First-principles data

ScGe2SbTe5 (No. 156) was studied in rev-vdW-DF2, where its volume equals 29 Å³/atom. Within mBJ, ZrGeSiO6 (No. 3) (remark: doubtful) is found to have a direction-averaged hole mass mh (harmonic mean) of 3.972 m0. ordered In0.75Ga0.25N (No. 156) (+0.5% biaxial strain in the (0001) plane) was studied in GGA-PBEsol, where its E_strained − E_unstrained equals 0.517 meV per atom and its mean in-plane stress σ∥ (positive = tensile) equals 1.299 GPa. zincblende SiC (at 12 GPa) was studied in HSE06@PBE, where its theoretical minimum direct energy gap equals 5.838 eV. As measured, SiC (3C, F-43m) at ambient pressure has a smallest direct gap of 5.8 eV (X5v-X1c critical point transition, assigned with band calculation, reflectivity). Within GGA-PBE, PbFe2SnO6 (R3) is found to have a conduction-band effective mass of 1.03 m0. Within PET-OMat-S (machine-learned potential), Ti6AlSiC4 (No. 187) is found to have a volume of 12 Å³/atom. Within Stillinger-Weber (force field), ordered HgSe0.5Te0.5 (No. 156) (at 8 GPa) is found to have a volume of 27 Å³/atom. LaHg2 (No. 191) was studied in r²SCAN (remark: without LO-TO splitting), where its highest optical phonon frequency at Γ equals 118 cm⁻¹. SrPd2As2 (No. 129) was studied in MS2 (remark: doubtful), where its N(E) within ~0.2 eV of EF equals 0.489 states/eV per atom. RbLaTa2O7 (P4/mmm) was studied in SevenNet-l3i5 (machine-learned potential), where its volume equals 16 Å³/atom. Within PBE+D3, Ge2Si9C (No. 156) (+1.6% biaxial strain in the (0001) plane) is found to have a N(E) within ~0.4 eV of EF of 0.080 states/eV per atom, an E_strained − E_unstrained of 6.280 meV per atom and a mean in-plane stress σ∥ (positive = tensile) of 3.154 GPa. TiSiO4 (No. 20) was studied in r²SCAN+rVV10 (remark: doubtful), where its direction-averaged hole mass mh (harmonic mean) equals 1.758 m0.